## monoclinic ZrO2 (P21/c), Sr on Zr's site next to a vacancy of O, charge -1, spin 1/2, on the O site with 3 Zr at a mean 2.09 Å, about C1 symmetry, nucleus: Zr with 6 O at 2.00 to 2.28 Å, 3.59 Å from the atom with the most spin
r2SCAN on HSE06 geometries results
remark: hardly checked against measurements for such a metal; the orbital term is left out, and may be large; the isotropic part lacks core polarization; in a test radical the isotropic part was over 25% off the all-electron value
axial hyperfine parameter b of ⁹¹Zr (defined by A∥ = a + 2b): -13.0 MHz

## hafnium zirconate (Pc), complex formed by a fluorine-on-oxygen substitution and an yttrium-on-zirconium substitution (F_O–Y_Zr), polar orthorhombic phase, Hf and Zr in alternate (001) planes, charge -1, spin 1/2, on the O site with 1 Hf and 2 Zr at a mean 2.11 Å, about C1 symmetry, nucleus: Zr with 6 O at 2.11 to 2.40 Å and 1 F at 2.19 Å, with the most spin
HSE results
remark: hardly checked against measurements for such a metal; this charge is never the stable one; the orbital term is left out, and may be large; the isotropic part lacks core polarization
axial hyperfine parameter b of ⁹¹Zr (defined by A∥ = a + 2b): -13.4 MHz